| formula | space group | system | theory | result |
|---|---|---|---|---|
| cubic Ba<sub>2</sub>FeSbO<sub>6</sub> | Fm-3m | temperature: 300 | HSE06 | share of the heat-carrying phonons' scattering that is by four-phonon collisions at 300 K by the Boltzmann equation in HSE06 7.7 %; free path beyond which half of the heat is carried at 300 K by the Boltzmann equation in HSE06 29.9 nm |
| Ga9Sb13 | Amm2 | (010) surface | r2SCAN+rVV10 | ionization potential 4.7 eV |
| tetragonal ZrNbCu intermetallic | P4/nmm | spin-orbit: if heavy | r²SCAN | logarithmic mean energy of the phonons that couple in r2SCAN, with any correction for spin-orbit coupling 15.5 meV; London penetration depth without defects in r2SCAN, with any correction for spin-orbit coupling 51 nm; coherence length without defects in r2SCAN, with any correction for spin-orbit coupling 79 nm; spread of the superconducting gap over the Fermi surface in r2SCAN, with any correction for spin-orbit coupling 63 %; product of λ and the phonons' mean square energy in r2SCAN, with any correction for spin-orbit coupling 222 meV² |
| WRe2C | P-6m2 | - | r²SCAN | energy of formation 0.1 eV per atom |